First-principles data

Q: What does DFT-r2SCAN give for the (100) surface of RbKSc2As2O (I4mm) (8.7 Å film)?
A: The mean distance to the nearest neighbour is 2.605 Å, the distance between the film's outermost nuclei is 7.633 Å and the shortest distance between two atoms is 2.118 Å.